Calculated properties

Compound; Space group; Case; Method; Remark; Result; expt.
Ir3Ru4; R-3m; -; DFT (r2SCAN); -; atomic volume 13.8 Å3/atom; -
Li7O16W5; Cm; -; DFT (r2SCAN); the magnetic order is undecided; magnetization M 0.04 Bohr magnetons per atom; -
As4Nb2O15; P2_1; -; an optimally tuned hybrid with spin-orbit coupling; -; calculated bandgap 6.83 eV; -
N2ScZr; P4/mmm; -; r2SCAN+rVV10; -; calculated bandgap 0.00 eV; -
AgZnGaSe3; C222; -; r2SCAN+rVV10; -; atomic volume 23.8 Å3/atom; -
Fe6CoGe; P4/mmm; (112) surface; RPBE; on (112), next to Fe; "dissociative adsorption barrier of gas-phase H2O (RPBE) 0.43 eV; RPBE activation energy for H2O* dissociation 0.57 eV; transition-state energy E_TS for dissociative adsorption of H2O with the RPBE functional 0.43 eV"; -
SiS; Pnma; -; optB86b-vdW; -; heat of formation -0.30 eV/atom; -
CsMgTbTe3; Cmcm; -; hybrid DFT (HSE06); -; heat of formation -1.44 eV/atom; -
Mo3O36OsSc17; P1; -; DFT (r2SCAN); -; "shear modulus μ 78 GPa; Young's modulus E 204 GPa"; -
calcium indate(100) slab; Pnma; slab: large; the study of adsorption in HSE06 (starting from r2SCAN's structures); -; ΔE_ads(CO) at the HSE06 level -0.24 eV; -
CuGdSi2; Cmcm; -; DFT (r2SCAN); -; magnetization M 0.00 Bohr magnetons per atom; -
Hf6Zr3N; Cmc21; (001) surface; r2SCAN+rVV10; -; surface energy γ 2.25 J/m2; -
barium metatantalate(0001) slab; P-31m; -; DFT (r2SCAN); edges about 2.6 eV deeper on a face of like energy; "semilocal EA -0.21 eV; semi-local DFT ionization potential (IP) 4.65 eV"; -
LiMoS2; P-1; -; DFT (r2SCAN); -; heat of formation -1.14 eV/atom; -
Co21Ge2B6; Fm-3m; -; DFT (r2SCAN); -; magnetization M 0.85 Bohr magnetons per atom; saturation moment per atom 0.406 μB (Cr23C6 type)
CrO24Pb8Zr7; Pm-3m; -; r2SCANh; with spin-orbit coupling; decomposition energy (negative if stable) 136 meV atom⁻¹; -